Simulation summary

[DFT-r2SCAN] Al3Dy (space group Pm-3m): ρ_calc = 5.33 g/cm³, energy above the lowest-energy combination of other phases = 16 meV/atom, Fermi-level density of states = 0.27 per eV per atom; vs experiment: Al3Dy (phase not stated): density 5.267 g/cm³ (X-ray density)
[r2SCAN+rVV10] Zn3MgTe4 (space group P-4m2): magnetization M = 0.00 μB per atom
[DFT-r2SCAN] Bi3Ni2 (space group R-3c): magnetization M = 0.00 μB per atom
[DFT-HSE06] MgGa2SnN4 (space group I-42m): calculated energy band gap = 2.44 eV